Task: estimate the optB88-vdW//r²SCAN+rVV10 result for the reaction C6H6 → C6H5* + H* (by C-H scission) on bare Cu(111) (0.88 nm² cell) (remark: r2SCAN+rVV10 missed its lab check on barriers).
Answer: E_TS − E_IS, with the adsorbed state as initial state (IS) 1.81 eV and saddle-point energy relative to the isolated reactants 1.18 eV

Q: What does PBEsol with a finer k-mesh on r²SCAN+rVV10 geometries give for a shorted metal-ferroelectric-metal structure of Pca2_1 Hf0.5Zr0.5O2(001) with Ti-terminated TiN(111) as top and bottom electrodes (8 cation planes thick, ordered alloy, rock-salt TiN strained to fit the film, abrupt single-domain model, polarization counted from cubic fluorite, polarized from bottom to top, with one O vacancy between cation planes 4 and 5 from the bottom, on a site that is threefold in the bulk, one per 79 Å², neutral cell) (remark: not checked against measurements; the film became distorted at an interface)?
A: The uncorrected vacancy formation energy referenced to O2 at 0 K is 6.37 eV.

Q: What does ωB97M-V/SMD//B3LYP-D4 with no outer waters and a literature proton hydration energy give for the reaction [GeCl(OH)3] + H2O ⇌ [GeCl(OH)4]⁻ + H⁺ in aqueous solution (remark: this method missed its lab check; the method's mean absolute error on like measurements is 4.1 log units)?
A: The pK_a at 25 °C is 2.8 and the standard Gibbs free energy change for the reaction at 25 °C is 15.9 kJ/mol.

Task: estimate the r2SCAN result for a Zn atom (with a share of the trapped electrons; neighbours O at 1.96, 1.99 and 2.08 Å; nearest metal Zn at 2.46 Å; 2.44 Å from the defect) at interstitial H (charge -1; as a hydroxyl; nearest metals Ga at 2.4 Å, Zn at 2.4 Å, Zn at 2.6 Å, Zn at 2.7 Å and Zn at 2.9 Å) in amorphous In-Ga-Zn oxide (In:Ga:Zn = 2:1:2) (remark: such values missed their lab check; a learned potential made the glass; metals trap two of the electrons, and in HSE06 such forms are almost never as stable as charge +1; includes a lasting rearrangement of the glass).
Answer: nuclear quadrupole coupling constant C_Q of ⁶⁷Zn 24.5 MHz and electric field gradient asymmetry parameter 0.05

Task: estimate the r²SCAN ΔSCF on r²SCAN+rVV10 geometries result for a Zr atom (in C11H24N3Zr, which has no bond to the surface; bonded to 3 N and 5 C) of reacted ZrCp(NMe2)3 (turned into C11H24N3Zr (with H from the slab, with no bond to the surface)) on Ru(0001) with 1 ML of H in fcc sites (coverage 0.99 × 10¹⁴ cm⁻²) (remark: not checked against measurements; other products may be lower; less sure for a transition metal in a compound).
Answer: initial-state part of the Zr 3d5/2 shift (relative to Zr bonded to 3 N and 5 C in gaseous ZrCp(NMe2)3, after adding the adsorbate-free surface's work function) 2.82 eV

Q: What does HSE06 give for the complex formed by a vacancy on the Al sublattice and a substitutional Ge impurity at the Al site in alpha-aluminum(III) oxide (R-3c) (charge -1, spin 1/2, about C1 symmetry, nucleus: Al with 6 O at 1.86 to 1.94 Å, 1.89 Å from the atom with the most spin) (remark: the isotropic part lacks core polarization)?
A: The ²⁷Al isotropic hyperfine coupling constant is -19.5 MHz and the axial hyperfine coupling constant b of ²⁷Al with A∥ = a + 2b is 1.11 MHz.

Q: What does r2SCAN give for Zn on the Ni site at the (110) twin boundary in MnP-type NiSi (areal solute density 1.47 atoms/nm²) (remark: not checked against measurements)?
A: The lowest segregation energy relative to the same kind of site in bulk NiSi (negative if bound) is -0.55 eV.

Q: What does ωB97M-V//r²SCAN+rVV10 give for the reaction N-H* + Hf(MeCp)2Me(OMe) → N-Hf(MeCp)2(OMe)* + CH4 (Hf(MeCp)2Me(OMe) = methoxo(methyl)bis(methylcyclopentadienyl)hafnium) at a full inhibitor layer of acetic acid (bound by AcOH + NH2* → C2H3O2* + NH3; 4.3 per nm²), less one molecule per cell, on non-crystalline Si3N4 with 4.3 surface NH2 and 4.3 surface NH per square nanometer (1.16 nm² surface unit cell) (remark: not checked against measurements; a spectator ligand has slipped on or left its metal; its edge-sharing tetrahedra may be unusually reactive; one patch of a glass that a learned potential made; the slab has a lower form)?
A: The saddle-point energy relative to the isolated reactants is 1.05 eV, the E_TS − E_IS, with the adsorbed state as initial state (IS) is 2.27 eV, the shift of the transition-state energy by the inhibitor, inhibited less uninhibited surface, each at its best site is 1.08 eV, the adsorbed-product state energy with respect to the isolated reactants is -1.11 eV and the energy of the separated products relative to the separated reactants is -1.08 eV.

Task: estimate the r2SCAN result for a vacancy of Ga in β-Ga2O3 (C2/m) (on the Ga site with 4 O neighbours at a mean 1.84 Å, net spin 1 μB at charge -2 and 0 μB at charge -3, in a metastable form at charge -3) (remark: one charge is never the lowest (negative U); this method missed its lab check).
Answer: ε(−2/−3) − E_v 1.47 eV and E_c − ε(−2/−3) 1.55 eV

Task: estimate the rev-vdW-DF2 result for the step Al(CH3)* + H* ⟶ CH4* + Al* on the mixed Al/Co-terminated CoAl(110) slab (remark: this method missed its lab check; a lower path, on which other bonds change too, may exist).
Answer: E_TS − E_IS, with the reactants adsorbed separately as the initial state 2.06 eV

Q: What does harmonic transition-state theory on optB88-vdW//rev-vdW-DF2 give for surface decomposition of SiCl2I2* to SiClI2* + Cl* on the Si termination of Mo3Si(110) (remark: the same calculation in rev-vdW-DF2 missed its lab check on barriers; the barrier may be too low, as DFT didn't follow the whole path)?
A: The 200 °C forward rate constant, log10(k/s⁻¹) is 8.5, the 300 °C forward rate constant, log10(k/s⁻¹) is 9.2, the 400 °C forward rate constant, log10(k/s⁻¹) is 9.7, the log10 of the reverse rate constant in s⁻¹ at 300 °C, per site at unit coverages is 5.6 and the log10 of the probability of reaction per surface impingement from the gas at 300 °C is 0.0.

Task: estimate the transition-state theory on r²SCAN+rVV10 result for WCl5 adsorbed on a full inhibitor layer of bis(dimethylamino)dimethylsilane (bound by SiMe2(NMe2)2 → SiC4H12N* + C2H6N*; 1.3 per nm²), less one molecule per cell, on bare W(110) surface (1.48 nm² slab cell, gas phase at 10 Pa) (remark: not checked against measurements; with estimated vibrations).
Answer: log10 of the fractional coverage of physisorbed or chemisorbed intact molecules in equilibrium with the gas at 400 °C, not counting reactions 0.0

Q: What does HSE06 on r²SCAN geometries give for an O atom (bonded to 2 In and 2 Zn; 2.84 Å from the defect) at an O vacancy holding one H (charge +1; as H on metal; the missing O was bonded to 1 In and 3 Zn; nearest metals Zn at 1.9 Å, Zn at 1.9 Å, Zn at 2.5 Å, In at 2.7 Å and In at 3.3 Å) in indium zinc oxide (amorphous, 1 In per 3 Zn) (remark: such values missed their lab check; a learned potential made the glass; the structure isn't a minimum in HSE06)?
A: The ¹⁷O quadrupole coupling C_Q (eQV_zz/h) is -2.45 MHz.

Task: estimate the ωB97M-V//ωB97X-D3(BJ) result for the gas-phase reaction WF6 + cyclo[NHSiH2NHSiH2] → W(cyclo[NSiH2NHSiH2])F5 + HF (second reactant: a molecular model of a silazane ring of two Si; surface modeled: silicon nitride) (remark: not checked against measurements; a structure keeps a stray imaginary mode).
Answer: enthalpy of reaction at 298 K 20.1 kJ/mol, Gibbs free energy of reaction at 100 °C and 1 bar 23.3 kJ/mol, Gibbs free energy of reaction at 200 °C and 1 bar 25.1 kJ/mol, Gibbs free energy of reaction at 300 °C and 1 bar 27.0 kJ/mol and Gibbs free energy of reaction at 400 °C and 1 bar 28.9 kJ/mol

Q: What does transition-state theory on rev-vdW-DF2//r²SCAN+rVV10 give for the reaction HfCp2Cl2 → Hf(C5H5)2Cl* + Cl* (HfCp2Cl2 = dichlorobis(cyclopentadienyl)hafnium) on hydroxylated m-ZrO2(-111) surface (4.5 bridging OH/nm²) (1.33 nm² slab cell, gas phase at 10 Pa) (remark: this method missed its lab check on sticking probabilities; includes a rearrangement of the surface; the product can fall back, so it assumes a further step that takes 1 s)?
A: The log10 of the net rate per site in s⁻¹ at 150 °C, for this reaction in the absence of competing ones is 2.9, the log10 of the net rate per site in s⁻¹ at 250 °C, for this reaction in the absence of competing ones is 0.1, the log10 of the net rate per site in s⁻¹ at 350 °C, for this reaction in the absence of competing ones is -2.2 and the log10 of the net rate per site in s⁻¹ at 450 °C, for this reaction in the absence of competing ones is -4.0.

Task: estimate the RPBE result for Nb2B3 (Cmcm) (remark: not checked against measurements).
Answer: total Fermi surface area, summed over both spins 28.0 Å⁻², mean Fermi velocity v_F 6.60 ×10⁵ m/s and density of states at the Fermi level 0.293 states/(eV atom)

Q: What does rev-vdW-DF2//r²SCAN+rVV10 give for the etch step (*Si)2(*SiF)Si• + PF5(g) → (*Si)2(*SiF)SiF + PF4(g) (the dangling bond taking F from PF5) on dimer-reconstructed Si(100)-(2×1) surface with each dimer atom capped by one F (surface unit cell of 1.18 nm²) (remark: not checked against measurements; includes a rearrangement after desorption; its electronic state is in doubt)?
A: The energy change on desorption of the gaseous product is -0.61 eV.

Task: estimate the r²SCAN+rVV10//rev-vdW-DF2 result for the reaction CH2C* → CHC* + H* on Pt(111) (remark: the same calculation in rev-vdW-DF2 missed its lab check).
Answer: transition-state energy relative to the adsorbed reactant 1.52 eV

Task: estimate the transition-state theory on optB88-vdW//r²SCAN+rVV10 result for the reaction Si(nPr)Cl3 → Si(nPr)Cl2* + Cl* (Si(nPr)Cl3 = trichloro(propyl)silane) on bare TiN(100) surface (1.16 nm² slab cell, gas phase at 10 Pa) (remark: r2SCAN+rVV10 missed its lab check on sticking probabilities; the product can fall back, so it assumes a further step that takes 1 s).
Answer: log10 of the net rate per site in s⁻¹ at 150 °C, for this reaction in the absence of competing ones 2.8, log10 of the net rate per site in s⁻¹ at 250 °C, for this reaction in the absence of competing ones 2.3, log10 of the net rate per site in s⁻¹ at 350 °C, for this reaction in the absence of competing ones 1.3 and log10 of the net rate per site in s⁻¹ at 450 °C, for this reaction in the absence of competing ones -0.7

Task: estimate the r²SCAN+rVV10 result for wurtzite GaN with Ca on 4.17% of the cation sites and Hf on 4.17% of the cation sites (stress-free, one quasi-random Ga44Ca2Hf2N48 cell).
Answer: mean net Bader charge of Ga 1.66 e, mean net Bader charge of Ca 1.45 e, mean net Bader charge of Hf 2.35 e and mean net Bader charge of N -1.68 e

Task: estimate the CCSD(T)//ωB97X-D3(BJ) result for the ion-pair process e⁻ + AlCl(AsH3) → [AlCl]⁻ + [AsH3]⁺ + e⁻ (gas phase) (remark: not checked against measurements).
Answer: 0 K thermochemical limit for the reaction 9.59 eV

Task: estimate the HSE06 result for a substitutional Mg impurity at the Hf site in hafnium zirconate (HfZrO4) (Cmmm) (remark: the host's gap may be too narrow).
Answer: ε(+2/+1) − E_v 0.46 eV, E_c − ε(+2/+1) 4.86 eV, ε(+1/−2) − E_v 0.80 eV and E_c − ε(+1/−2) 4.52 eV

Q: What does r2SCAN give for H migration in bulk fcc Ag (remark: this method missed its lab check)?
A: The migration barrier of the interstitial H is 0.18 eV.

Task: estimate the PBEsol ΔSCF on HSE06 geometries result for a C atom (bonded to 4 Si at 1.80 to 1.88 Å; 2.6 Å from the defect's centre; 1.5 Å into the 4H-SiC from the interface at the Si face (0001) of 4H-SiC) at a C dangling bond (backed by three Si, a C adatom on the hollow site) (charge -1; 0.4 Å into the amorphous SiO2 from the interface at the Si face (0001) of 4H-SiC) in a stack of 4H-SiC with SiO2 films on its polar faces (model 3) (remark: atoms' shifts narrowly missed their lab check; one small model of the interface).
Answer: ΔE_B(C 1s) relative to the same atom in the defect-free system -0.66 eV, initial-state contribution to the C 1s core-level shift relative to the same atom without the defect -0.61 eV and final-state contribution to the C 1s core-level shift relative to the same atom without the defect -0.05 eV

Task: estimate the DD-RSH-CAM result for B on O's site in cubic Y2O3 (Ia-3) (remark: a charge may not be stable; the carriers may be the host's own; the host's gap may be too wide).
Answer: ε(−1/−2) − E_v 6.45 eV, E_c − ε(−1/−2) 0.63 eV, ε(−2/−3) − E_v 6.47 eV and E_c − ε(−2/−3) 0.61 eV

Q: What does r2SCAN give for CsCl-type RuAl(110) with one adsorbed Cl atom per cell (101 Å² surface cell) (remark: not checked against measurements)?
A: The k∥-conserving fraction of electron reflection is 0.77 and the fraction of electrons reflected into a different band is 0.35.

Q: What does rev-vdW-DF2 give for Al(CH3CH(CH2)CH3)3* on Al-terminated Al3Ti(110) (remark: this method missed its lab check)?
A: The adsorption energy E_ads (negative = bound) is -1.11 eV and the formation energy E_f with respect to solid aluminum and gaseous CH4 and H2 is 6.69 eV.

Task: estimate the r2SCAN result for a Ga2S3 monolayer in the α-In2Se3 structural family (uniform polarization reversal at fixed lattice) (remark: not checked against measurements).
Answer: switching barrier 75.21 meV per 5-atom cell

Q: What does r²SCAN-D4//ωB97X-D3(BJ) give for the gas-phase DEA channel InH(OH) + e⁻ → InH⁻ + OH (remark: not checked against measurements)?
A: The 0 K thermochemical limit for the reaction is 2.11 eV.

Task: estimate the scalar-relativistic ωB97M-V result for a free pair of neutral magnesium and nickel atoms (lowest potential curve found, separated-atom asymptote set to zero) (remark: not checked against measurements).
Answer: energy relative to the separated atoms at R = 0.15 Å 11285.0 eV, energy relative to the separated atoms at R = 0.2 Å 6450.0 eV, energy relative to the separated atoms at R = 0.25 Å 4113.1 eV, energy relative to the separated atoms at R = 0.3 Å 2707.9 eV, energy relative to the separated atoms at R = 0.35 Å 1819.3 eV and energy relative to the separated atoms at R = 0.4 Å 1262.4 eV

Task: estimate the HSE06 result for interstitial O near the interface of amorphous Al2O3 on amorphous InGaZn4O7 (5.4 Å into the amorphous Al2O3 from interface 2, bonded to 1 O at charge +2, bonded to 4 Al at charge -2, Fermi level at the VBM of amorphous InGaZn4O7, against O2 molecules) (remark: one site in one model; the defect moves or rebonds away from this site; not checked against measurements).
Answer: ΔE_f, charge state 0 0.86 eV

Q: What does PBEsol on HSE06 geometries give for a substitutional Y impurity at the Hf site in monoclinic hafnium(IV) oxide (charge +1, spin 1, about C1 symmetry, nucleus: O with 3 Hf at 2.05 to 2.16 Å, 2.67 Å from the atom with the most spin) (remark: a lower, rearranged state exists)?
A: The isotropic part of the ¹⁷O hyperfine tensor is -3.02 MHz, the anisotropic ¹⁷O hyperfine coupling constant b (A∥ = a + 2b) is -5.72 MHz, the ¹⁷O nuclear quadrupole coupling e²Qq/h is 0.96 MHz and the spin-up minus spin-down electron count in the atom's Voronoi cell is 0.083 electrons.